Calculated properties

- V<sub>3</sub>MnGa<sub>2</sub>C<sub>2</sub> (P3m1, No. 156), titanium-on-manganese substitution, 1 in every 4 substituted: r2SCAN+rVV10 (remark: doubtful) net spin magnetic moment per cell 8.31 μ_B
- V<sub>3</sub>Ni<sub>5</sub> (Pbam, No. 55), neutral vacancy on the nickel sublattice (site 1 of 3), 32 atoms/cell: r²SCAN density of states N(E) averaged over approximately E<sub>F</sub> ± 0.4 eV 1.012 states/eV per atom
- Hf<sub>2</sub>Ge (I4/mcm, No. 140): HSE06 density of states N(E) averaged over approximately E<sub>F</sub> ± 0.4 eV 0.297 states/eV per atom
- stannite-type Cu<sub>2</sub>ZnGeSe<sub>4</sub>, gallium-on-germanium substitution, 1 in every 4 substituted: PBEsol ΔE<sub>sub</sub> -0.82 eV
- Ca<sub>2</sub>SnBi<sub>4</sub> (I4/mmm, No. 139), neutral vacancy on the bismuth sublattice, 28-atom supercell, elemental reference states: PET-OMat-S (machine-learned potential) formation energy 0.53 eV
- RbMgSb (P4/nmm, No. 129), (100) slab, 21.8 Å thick film: HSE06 average nearest-neighbor distance 3.149 Å, vertical distance between the film's topmost and bottommost nuclei 19.88 Å, minimum interatomic distance 2.767 Å
- Cs<sub>3</sub>ReO<sub>4</sub> (I-42m, No. 121), barium-on-cesium substitution (site 1 of 2), 1 in every 12 substituted: PBEsol net spin magnetic moment per cell 1 μ_B, maximum local spin moment 0.157 μ_B
- Cd<sub>2</sub>HgSeTe<sub>2</sub> (Cmc2<sub>1</sub>, No. 36), gallium-on-cadmium substitution, with 25% gallium: PBEsol calculated HOMO-LUMO gap 0.000 eV
- Ti<sub>3</sub>Pt<sub>3</sub>Ge<sub>2</sub>Si (Imm2, No. 44), neutral platinum antisite on the germanium site, 36 atoms/cell: r²SCAN (remark: doubtful: the moment doesn't fit the electron count, so bands are partly filled on this k-mesh) net spin magnetic moment per cell 1.557 μ_B, maximum local spin moment 0.268 μ_B
- Mn<sub>3</sub>SnC (Pm-3m, No. 221), nitrogen-on-carbon substitution, 1 in every 7 substituted: SevenNet-l3i5 (machine-learned potential) ΔE<sub>sub</sub> -0.56 eV
- Cu2CdSnSSe3 (Cm): HSE06 (remark: doubtful) calculated maximum bandgap in the neighbourhood of the Fermi energy 0.742 eV
- CaRuSn, (100) surface slab, thickness t ≈ 9 Å (ordered-cell indices), Sr substitution at the outermost Ca sites: rev-vdW-DF2 calculated energy band gap 0.00 eV
- FeSi<sub>4</sub>As<sub>3</sub>P (P1, No. 1): HSE06 calculated energy band gap 1.69 eV
- Ga<sub>2</sub>BP<sub>3</sub> (Cm, No. 8), (010) slab, 10.9 Å thick film: HSE06 electron affinity χ 4.72 eV
- chalcopyrite AgAlSe<sub>2</sub>: HISS calculated maximum bandgap in the neighbourhood of the Fermi energy 2.864 eV, calculated HOMO-LUMO gap 2.864 eV; vs expt.: band gap = 2.55 eV (chalcopyrite)
- MnFe<sub>4</sub>PtNi<sub>2</sub> (Cm, No. 8), (010) slab, 5.4 Å thick film: PBEsol net magnetization 2.09 μ_B/atom